orthorhombic CdCs2MgSe6Y2 [Amm2, orthorhombic]
functional: LDA+U
calculated lowest direct bandgap: 2.247 eV

orthorhombic CGe3PbSi3 [Pmm2, orthorhombic]
functional: r2SCAN meta-GGA
unit cell dimension a: 3.889 Å
lattice constant b: 7.624 Å
c-axis lattice parameter: 5.485 Å
theoretical density: 5.323 g/cm3
nearest-neighbor distance averaged over all atoms: 2.185 Å

tetragonal AgInY4 [P4/mmm, tetragonal]
functional: DFT (PBEsol)
compression modulus: 56 GPa

orthorhombic CrNi5 [Cmmm, orthorhombic]
functional: OFR2
remark: doubtful: it includes the strain energy of another functional's geometry
ΔEf: 0.0 eV per atom

rhombohedral Mo3Sb2Ti3 [R32, rhombohedral]
functional: rVV10
volume per atom: 17 Å³ per atom

orthorhombic GeLi2Se2Te [Imm2, orthorhombic]
functional: r2SCAN meta-GGA
calculated band gap: 1.3 eV

MnGa2S2O2 [C2]
functional: EV93
remark: not the ground state
maximum site-projected spin moment: 4.415 μB

orthorhombic BaMg2O3 [Immm, orthorhombic]
functional: PET-OMAD-S (machine-learned potential)
volume per atom: 13 Å³ per atom

BaHgS2 [R-3m]
functional: DFT (PBEsol)
remark: without LO-TO splitting
highest Γ-point phonon frequency: 370 cm⁻¹

rhombohedral O3SrTi [R3c, rhombohedral]
functional: HSE06 hybrid DFT
calculated band gap: 3.6 eV
measured: O3SrTi (perovskite): band gap 3.2 eV (approximate value)

Ti2Ag [I4/mmm], -1% uniaxial strain along [001]
functional: HSE06 hybrid DFT
min. optical phonon freq. at Γ (imag. as negative): 131.7 cm⁻¹

CaTlSCl [R3m]
functional: rVV10
min. optical phonon freq. at Γ (imag. as negative): 61.01 cm⁻¹

Ba4Hf3ZrO12 [P4/mmm]
functional: r2SCAN meta-GGA
remark: doubtful: two programs disagree under PBEsol
calculated band gap: 3.9 eV

MgV4AlC2 [P-6m2]
functional: MACE-MPA-0 (machine-learned potential)
compression modulus: 153 GPa

trigonal Hg2MgS6Zn3 [P3m1, trigonal], under an applied pressure of 1 GPa
functional: DFT (PBEsol)
remark: without LO-TO splitting
highest Γ-point phonon frequency: 388 cm⁻¹

Pd8Au2AlIn [P-1]
functional: optB88-vdW
DOS within ~0.4 eV of EF: 0.602 states/eV per atom